First-principles data

At the GGA-PBEsol level, Li-doped wurtzite ZnO with 8.33% cation substitution and compensating O vacancies on 4.17% of O sites (zero pressure, single Zn44Li4O46 SQS realization, lowest switching path found with all atoms free to move independently, 48 f.u.) (remark: not checked against measurements) shows an energy barrier to polarisation reversal, ΔE_b of 45.0 meV per formula unit. According to r²SCAN, wurtzite AlN with Dy on 25% of the cation sites (stress-free, one quasi-random Al36Dy12N48 cell, uniform polarization reversal through the layered hexagonal structure) (remark: not checked against measurements) has an energy barrier to polarisation reversal, ΔE_b of 258.4 meV per formula unit, an energy of the polarization-reversed state with respect to the starting state, for a fixed dopant arrangement of 10.7 meV per formula unit and a P_s = ΔP/2 along the c axis of 113.7 μC/cm². At the GGA-PBEsol level, Sc- and F-doped o-Hf0.5Zr0.5O2 (Pca2₁), Sc on 3.12% of cation sites and F on 1.56% of anion sites (zero stress, one Zr16Hf15ScO63F SQS supercell, coherent switching path through the t-phase) (remark: not checked against measurements) shows an energy barrier to polarisation reversal, ΔE_b of 60.3 meV per formula unit, an energy of the polarization-reversed state with respect to the starting state, for a fixed dopant arrangement of 4.4 meV per formula unit and a P_s = ΔP/2 along the c axis of 53.1 μC/cm². At the HSE06 on r²SCAN+rVV10 geometries level, wurtzite Al0.67Sc0.33N with carbon and oxygen impurities occupying 2.08% and 2.08% of the anion sublattice, respectively (zero stress, single Al32Sc16CN46O SQS, homogeneous polarization switching via the nonpolar h-BN-like phase) (remark: not checked against measurements) shows an energy barrier to polarisation reversal, ΔE_b of 81.5 meV per formula unit. At the GGA-PBEsol level, wurtzite AlN with Fe on 4.17% of the cation sites (stress-free, one quasi-random Al46Fe2N48 cell, uniform polarization reversal through the layered hexagonal structure) (remark: not checked against measurements) shows an energy barrier to polarisation reversal, ΔE_b of 189.8 meV per formula unit, an energy of the polarization-reversed state with respect to the starting state, for a fixed dopant arrangement of 0.0 meV per formula unit and a P_s = ΔP/2 along the c axis of 133.7 μC/cm². According to HSE06 on r²SCAN+rVV10 geometries, Mg-substituted polar orthorhombic Hf0.5Zr0.5O2 with Mg on 6.25% of cation sites and 3.12% of the O sites vacant to compensate it (biaxially strained (+2%) (001) film, single Hf15Zr15Mg2O62 SQS, coherent polarization reversal, O-crossing path through Pbcm (cation planes traversed)) (remark: not checked against measurements) has an energy barrier to polarisation reversal, ΔE_b of 182.9 meV per formula unit. According to HSE06 on r²SCAN+rVV10 geometries, Gd-substituted polar orthorhombic HfO2 with Gd on 12.5% of cation sites and 3.12% of the O sites vacant to compensate it (biaxially strained (-2%) (111) film, single Hf28Gd4O62 SQS, coherent polarization reversal, O-crossing path through Pbcm (cation planes traversed)) (remark: not checked against measurements) has an energy barrier to polarisation reversal, ΔE_b of 202.8 meV per formula unit. According to r²SCAN+rVV10, polar orthorhombic (Pca21) Hf0.5Zr0.5O2 with Y on 12.5% of the cation sites and compensating vacancies on 3.12% of the O sites ((001) film at 0% biaxial strain, one quasi-random Hf14Zr14Y4O62 cell, lowest unconstrained path found for polarization reversal in 32 formula units) (remark: not checked against measurements) has an energy barrier to polarisation reversal, ΔE_b of 68.0 meV per formula unit. According to HSE06 on r²SCAN+rVV10 geometries, Sr-substituted polar orthorhombic Hf0.5Zr0.5O2 with Sr on 3.12% of cation sites and 1.56% of the O sites vacant to compensate it ((001) film with ε_xx = ε_yy = -2% in the film plane, one Zr16Hf15SrO63 SQS supercell, all polar units switched together via the tetragonal phase) (remark: not checked against measurements) has an energy barrier to polarisation reversal, ΔE_b of 51.5 meV per formula unit. At the r²SCAN+rVV10 level, wurtzite GaN with 33.3% Gd on the cation sublattice (film orientation (0001), biaxial strain +3%, one Ga32Gd16N48 SQS, switching path: uniform, via layered hexagonal) (remark: not checked against measurements) shows an energy barrier to polarisation reversal, ΔE_b of 249.3 meV per formula unit and an energy of the polarization-reversed state with respect to the starting state, for a fixed dopant arrangement of -0.4 meV per formula unit. At the DFT-LDA level, wurtzite GaN with In on 8.33% of the cation sites ((0001) film at 0% biaxial strain, one quasi-random Ga44In4N48 cell, lowest unconstrained path found for polarization reversal in 48 formula units) (remark: not checked against measurements) shows an energy barrier to polarisation reversal, ΔE_b of 120.1 meV per formula unit. According to r²SCAN+rVV10, the polar Pca2₁ phase of HfO2 with 12.5 cat.% Ti (biaxially strained (-2%) (001) film, single Hf28Ti4O64 SQS, coherent polarization reversal, O-crossing path through Pbcm (cation planes traversed)) (remark: not checked against measurements) has an energy barrier to polarisation reversal, ΔE_b of 120.1 meV per formula unit, an energy of the polarization-reversed state with respect to the starting state, for a fixed dopant arrangement of 0.0 meV per formula unit and a P_s = ΔP/2 along the c axis of 66.0 μC/cm². At the r²SCAN level, wurtzite AlN:O with 6.25% anion-site substitution and 2.08% of cation sites vacant for charge compensation ((0001) film at 0% biaxial strain, Al47N45O3 cell, lowest unconstrained path found for polarization reversal in 48 formula units) (remark: not checked against measurements) shows an energy barrier to polarisation reversal, ΔE_b of 80.5 meV per formula unit. At the r²SCAN+rVV10 level, wurtzite GaN with 16.7% Ca and 16.7% Zr on the cation sublattice ((0001) film, 0% biaxial strain, one Ga32Ca8Zr8N48 SQS, lowest-barrier unconstrained switching path found, 48 f.u.) (remark: not checked against measurements) shows an energy barrier to polarisation reversal, ΔE_b of 65.6 meV per formula unit. According to r²SCAN+rVV10, Hf-substituted wurtzite AlN (cation-site fraction 6.25%) with compensating cation vacancies (cation-site fraction 2.08%) ((0001) film, +2% biaxial strain, one Al44Hf3N48 SQS, lowest-barrier unconstrained switching path found, 48 f.u.) (remark: not checked against measurements) has an energy barrier to polarisation reversal, ΔE_b of 70.2 meV per formula unit. According to r²SCAN, wurtzite ZnS with 25% Ca on the cation sublattice (zero pressure, single Zn36Ca12S48 SQS realization, lowest switching path found with all atoms free to move independently, 48 f.u.) (remark: not checked against measurements) has an energy barrier to polarisation reversal, ΔE_b of 56.5 meV per formula unit.